Simulation summary

Task: estimate the r2SCAN with spin–orbit coupling result for valence-band holes in gasparite-(La) (LaAsO$_{4}$).
Answer: Seebeck coefficient S at T = 600 K and doping concentration 1e+18 cm⁻³ 764 μV K⁻¹, Seebeck coefficient S at T = 600 K and doping concentration 1e+19 cm⁻³ 565 μV K⁻¹, Seebeck coefficient S at T = 600 K and doping concentration 1e+20 cm⁻³ 368 μV K⁻¹ and Seebeck coefficient S at T = 600 K and doping concentration 1e+21 cm⁻³ 182 μV K⁻¹

Task: estimate the HSE06 with spin–orbit coupling result for electrons in BiO2 [C2/c].
Answer: Seebeck coefficient S at T = 600 K and doping concentration 1e+18 cm⁻³ -613 μV K⁻¹, Seebeck coefficient S at T = 600 K and doping concentration 1e+19 cm⁻³ -415 μV K⁻¹, Seebeck coefficient S at T = 600 K and doping concentration 1e+20 cm⁻³ -224 μV K⁻¹ and Seebeck coefficient S at T = 600 K and doping concentration 1e+21 cm⁻³ -69 μV K⁻¹

Task: estimate the r2SCAN with spin–orbit coupling result for valence-band holes in NaCu$_{3}$Te$_{2}$ [R$\bar{3}$m, rhombohedral] (remark: The undoped crystal's own electrons and holes change the coefficient by 10 μV/K or more up to 10¹⁸ per cm³ at 600 K and up to 10¹⁹ at 900 K, and the second set's often at heavier doping and lower temperature too. Those values, of which some even have their sign reversed, hang on the gap, and on giving electrons and holes the same relaxation time. r2SCAN usually makes a gap too narrow. HSE06 gives these bands a gap of 0.79 eV).
Answer: Seebeck coefficient S at T = 600 K and doping concentration 1e+18 cm⁻³ 336 μV K⁻¹, Seebeck coefficient S at T = 600 K and doping concentration 1e+19 cm⁻³ 333 μV K⁻¹, Seebeck coefficient S at T = 600 K and doping concentration 1e+20 cm⁻³ 172 μV K⁻¹ and Seebeck coefficient S at T = 600 K and doping concentration 1e+21 cm⁻³ 112 μV K⁻¹

Task: estimate the HSE06 with spin–orbit coupling result for electron carriers in Tl$_{2}$Au$_{2}$P$_{2}$Se$_{6}$ [C2/m, monoclinic].
Answer: Seebeck coefficient S at T = 600 K and doping concentration 1e+18 cm⁻³ -545 μV K⁻¹, Seebeck coefficient S at T = 600 K and doping concentration 1e+19 cm⁻³ -350 μV K⁻¹, Seebeck coefficient S at T = 600 K and doping concentration 1e+20 cm⁻³ -173 μV K⁻¹ and Seebeck coefficient S at T = 600 K and doping concentration 1e+21 cm⁻³ -48 μV K⁻¹

Q: What does r2SCAN with spin–orbit coupling give for valence-band holes in Mg$_{6}$GeO$_{8}$ [Fm$\bar{3}$m, cubic]?
A: The Seebeck coefficient S at T = 600 K and doping concentration 1e+18 cm⁻³ is 859 μV K⁻¹, the Seebeck coefficient S at T = 600 K and doping concentration 1e+19 cm⁻³ is 661 μV K⁻¹, the Seebeck coefficient S at T = 600 K and doping concentration 1e+20 cm⁻³ is 463 μV K⁻¹ and the Seebeck coefficient S at T = 600 K and doping concentration 1e+21 cm⁻³ is 265 μV K⁻¹.

Q: What does r2SCAN with spin–orbit coupling give for electron carriers in SrY$_{2}$GeN$_{4}$ [Cmcm, orthorhombic]?
A: The Seebeck coefficient S at T = 600 K and doping concentration 1e+18 cm⁻³ is -506 μV K⁻¹, the Seebeck coefficient S at T = 600 K and doping concentration 1e+19 cm⁻³ is -311 μV K⁻¹, the Seebeck coefficient S at T = 600 K and doping concentration 1e+20 cm⁻³ is -138 μV K⁻¹ and the Seebeck coefficient S at T = 600 K and doping concentration 1e+21 cm⁻³ is -51 μV K⁻¹.

Q: What does r2SCAN with spin–orbit coupling give for electron carriers in luzonite-type InGa$_{3}$As$_{4}$ (remark: The undoped crystal's own electrons and holes change the coefficient by 10 μV/K or more up to 10¹⁸ per cm³ at 900 K, and the second set's often at heavier doping and lower temperature too. Those values hang on the gap, and on giving electrons and holes the same relaxation time. r2SCAN usually makes a gap too narrow. HSE06 gives these bands a gap of 0.89 eV)?
A: The Seebeck coefficient S at T = 600 K and doping concentration 1e+18 cm⁻³ is -206 μV K⁻¹ and the Seebeck coefficient S at T = 600 K and doping concentration 1e+19 cm⁻³ is -82 μV K⁻¹.

Q: What does HSE06 with spin–orbit coupling give for valence-band holes in Mg$_{4}$P$_{6}$N$_{12}$S [I$\bar{4}$3m, cubic] (remark: The holes are so heavy that they may hop rather than move in bands, which the calculation assumes)?
A: The Seebeck coefficient S at T = 600 K and doping concentration 1e+18 cm⁻³ is 854 μV K⁻¹, the Seebeck coefficient S at T = 600 K and doping concentration 1e+19 cm⁻³ is 655 μV K⁻¹, the Seebeck coefficient S at T = 600 K and doping concentration 1e+20 cm⁻³ is 457 μV K⁻¹ and the Seebeck coefficient S at T = 600 K and doping concentration 1e+21 cm⁻³ is 258 μV K⁻¹.

Q: What does r2SCAN with spin–orbit coupling give for valence-band holes in WMo$_{2}$Se$_{2}$S$_{4}$ [P3m1, trigonal] (remark: The undoped crystal's own electrons and holes change the coefficient by 10 μV/K or more up to 10¹⁹ per cm³ at 900 K, and the second set's often at heavier doping and lower temperature too. Those values hang on the gap, and on giving electrons and holes the same relaxation time. r2SCAN usually makes a gap too narrow. HSE06 gives these bands a gap of 1.08 eV)?
A: The Seebeck coefficient S at T = 600 K and doping concentration 1e+18 cm⁻³ is 608 μV K⁻¹, the Seebeck coefficient S at T = 600 K and doping concentration 1e+19 cm⁻³ is 417 μV K⁻¹, the Seebeck coefficient S at T = 600 K and doping concentration 1e+20 cm⁻³ is 226 μV K⁻¹ and the Seebeck coefficient S at T = 600 K and doping concentration 1e+21 cm⁻³ is 86 μV K⁻¹.

Q: What does r2SCAN with spin–orbit coupling give for electrons in NaEr(PO4)F [C2/m]?
A: The Seebeck coefficient S at T = 600 K and doping concentration 1e+18 cm⁻³ is -494 μV K⁻¹, the Seebeck coefficient S at T = 600 K and doping concentration 1e+19 cm⁻³ is -298 μV K⁻¹ and the Seebeck coefficient S at T = 600 K and doping concentration 1e+20 cm⁻³ is -125 μV K⁻¹.

Q: What does HSE06 with spin–orbit coupling give for electron carriers in KYSiS$_{4}$ [P2$_{1}$, monoclinic]?
A: The Seebeck coefficient S at T = 600 K and doping concentration 1e+18 cm⁻³ is -640 μV K⁻¹, the Seebeck coefficient S at T = 600 K and doping concentration 1e+19 cm⁻³ is -442 μV K⁻¹, the Seebeck coefficient S at T = 600 K and doping concentration 1e+20 cm⁻³ is -244 μV K⁻¹ and the Seebeck coefficient S at T = 600 K and doping concentration 1e+21 cm⁻³ is -64 μV K⁻¹.

Q: What does r2SCAN with spin–orbit coupling give for electrons in Ba2B10O17 [P-1]?
A: The Seebeck coefficient S at T = 600 K and doping concentration 1e+18 cm⁻³ is -582 μV K⁻¹, the Seebeck coefficient S at T = 600 K and doping concentration 1e+19 cm⁻³ is -386 μV K⁻¹, the Seebeck coefficient S at T = 600 K and doping concentration 1e+20 cm⁻³ is -205 μV K⁻¹ and the Seebeck coefficient S at T = 600 K and doping concentration 1e+21 cm⁻³ is -86 μV K⁻¹.

Q: What does r2SCAN with spin–orbit coupling give for valence-band holes in Mg$_{3}$Te$_{2}$Se [Cc, monoclinic]?
A: The Seebeck coefficient S at T = 600 K and doping concentration 1e+18 cm⁻³ is 677 μV K⁻¹, the Seebeck coefficient S at T = 600 K and doping concentration 1e+19 cm⁻³ is 480 μV K⁻¹, the Seebeck coefficient S at T = 600 K and doping concentration 1e+20 cm⁻³ is 288 μV K⁻¹ and the Seebeck coefficient S at T = 600 K and doping concentration 1e+21 cm⁻³ is 116 μV K⁻¹.

Q: What does HSE06 with spin–orbit coupling give for electron carriers in Sc$_{2}$(SO$_{4}$)$_{3}$ [R$\bar{3}$c, rhombohedral] (remark: The electrons are so heavy that they may hop rather than move in bands, which the calculation assumes)?
A: The Seebeck coefficient S at T = 600 K and doping concentration 1e+18 cm⁻³ is -821 μV K⁻¹, the Seebeck coefficient S at T = 600 K and doping concentration 1e+19 cm⁻³ is -623 μV K⁻¹, the Seebeck coefficient S at T = 600 K and doping concentration 1e+20 cm⁻³ is -425 μV K⁻¹ and the Seebeck coefficient S at T = 600 K and doping concentration 1e+21 cm⁻³ is -232 μV K⁻¹.

Q: What does r2SCAN with spin–orbit coupling give for electrons in LiBaB3S6 [Cc]?
A: The Seebeck coefficient S at T = 600 K and doping concentration 1e+18 cm⁻³ is -716 μV K⁻¹, the Seebeck coefficient S at T = 600 K and doping concentration 1e+19 cm⁻³ is -518 μV K⁻¹, the Seebeck coefficient S at T = 600 K and doping concentration 1e+20 cm⁻³ is -319 μV K⁻¹ and the Seebeck coefficient S at T = 600 K and doping concentration 1e+21 cm⁻³ is -119 μV K⁻¹.

Q: What does r2SCAN with spin–orbit coupling give for valence-band holes in Li$_{2}$PtO$_{3}$ [C2/m, monoclinic] (remark: The holes are so heavy that they may hop rather than move in bands, which the calculation assumes)?
A: The Seebeck coefficient S at T = 600 K and doping concentration 1e+18 cm⁻³ is 841 μV K⁻¹, the Seebeck coefficient S at T = 600 K and doping concentration 1e+19 cm⁻³ is 642 μV K⁻¹, the Seebeck coefficient S at T = 600 K and doping concentration 1e+20 cm⁻³ is 444 μV K⁻¹ and the Seebeck coefficient S at T = 600 K and doping concentration 1e+21 cm⁻³ is 244 μV K⁻¹.